Task: estimate the HSE06 on r2SCAN geometries result for an O atom (bonded to 1 Ga and 3 Zn at 1.90 to 2.03 Å) in amorphous Ga-Zn-O with Ga:Zn = 2:1 (quenched structure 6, no defects) (remark: such values missed their lab check; a learned potential made the glass).
Answer: NQCC C_Q for ¹⁷O -3.35 MHz

Task: estimate the DD-PBE0 on HSE06 geometries result for the vacancy-niobium pair ($\mathrm{V_{O}}$–$\mathrm{Nb_{Hf}}$) in monoclinic HfO$_2$ [No. 14] (charge -1, spin 1, on the O site with 4 Hf at a mean 2.20 Å, about C1 symmetry, nucleus: Hf with 7 O at 2.04 to 2.26 Å, 3.41 Å from the atom with the most spin) (remark: hardly checked against measurements for such a metal; the isotropic part lacks core polarization).
Answer: A$_{iso}$(¹⁷⁷Hf) 9.03 MHz and ¹⁷⁷Hf anisotropic hyperfine parameter b (A∥ = a + 2b) -0.19 MHz

Q: What does r2SCAN ΔSCF give for a Si atom (bonded to 3 O at 1.63 to 1.65 Å and 1 N at 1.69 Å; bonded to the added N; 2.9 Å into the amorphous SiO2 from the electrode's outer plane) at interstitial N (2.0 Å into the amorphous SiO2 from the electrode's outer plane) in a stack of TaN(001)–amorphous SiO$_2$–TaN(001) junction with O added at an areal density of 4.0 nm⁻² (remark: atoms' shifts narrowly missed their lab check; one small model of the interface; atoms move off their sites; the oxide's binding energies are probably too high)?
A: The Si 2p CEBE (zero at E$_F$, scale calibrated to one measured line) is 101.97 eV.

Task: estimate the DD-PBE0 on HSE06 geometries result for the zinc-tantalum pair ($\mathrm{Zn_{Sn}}$–$\mathrm{Ta_{Sn}}$) in rutile SnO$_2$ (charge +1, spin 1, about C1 symmetry, nucleus: Sn with 6 O at 2.02 to 2.21 Å, 3.69 Å from the atom with the most spin) (remark: the isotropic part lacks core polarization).
Answer: isotropic component of the tin-119 hyperfine tensor 60.2 MHz and ¹¹⁹Sn dipolar hyperfine coupling T (A∥ = a$_{iso}$ + 2T) 3.06 MHz

Task: estimate the r2SCAN+rVV10 result for the band of the symmetric N-H stretch of weakly hydrogen-bonded NH2 bonded to Si (5 modes per cell) at the reacting site before the step N-MoF5* + N2H4 → N-MoF4(NHNH2)* + HF (earlier: MoF6 binds at N-H and loses F as HF; one surface proton had also moved) on β-Si3N4(0001) with 6.0 NH2 and 6.0 NH per nm² (1.5 nm² cell) (remark: such values missed their lab check in r2SCAN+rVV10; rough for a hydrogen-bonded group).
Answer: anharmonic frequency (Morse estimate) 3357 1/cm

Task: estimate the r2SCAN+rVV10 result for C diffusion along the coherent interface of Cu(111) with two sheets of h-BN (matched at 1:1 surface cells, rotated by 0°, BN strained by 0.7% and 0.7%) (remark: the same calculation in r2SCAN missed its lab check; an idealized interface).
Answer: excess energy of C on a substitutional site over the most favorable C configuration there 0.64 eV and energy difference between interstitial C and the most stable state of C there 0.00 eV

Q: What does PBEsol on r2SCAN geometries give for Ca migration by the vacancy mechanism in CuAl2 [I4/mcm] (on Al's site, paired with a vacancy of Al, rich limits set by the pure elements or spontaneous vacancies, ignoring other compounds) (remark: the same calculation in r2SCAN missed its lab check; an upper bound; diffusion in real samples may be far faster)?
A: The activation energy of diffusion with equilibrium vacancies, Cu-rich is 1.72 eV and the activation energy of diffusion with equilibrium vacancies, Al-rich is 1.98 eV.

Task: estimate the r2SCAN on HSE06 geometries result for Ca on Ga's site next to Ge on Ga's site in wurtzite GaN [P63mc] (charge +1, spin 1/2, about C1 symmetry, nucleus: Ge with 4 N at 1.83 to 1.89 Å, part of the defect, 4.92 Å from the atom with the most spin).
Answer: C$_Q$(⁷³Ge) 15.2 MHz and N↑ − N↓ in the atom's Voronoi cell 0.000 electrons